Compound  Symmetry  Theory  net magnetization [μ_B/atom]
Ba2InTaS6  P21/c  DFT (r2SCAN)  0.0
orthorhombic NaTaTeO6  Imma  DFT (r2SCAN)  0.0
rhombohedral Ti2Fe2Ir2ZnSi  R-3m  DFT (PBEsol)  0.0
rhombohedral SnAs2Te4  R-3m  HSE06+D3  0.0